[r2SCAN] Ni₂ZnGa (space group P2₁): mass density = 8.67 g/cm3, formation energy ΔE_cp relative to the most competing phases = 77 meV/atom, energy of cohesion = 3.66 eV/atom, DOS at E_F = 0.49 per eV per atom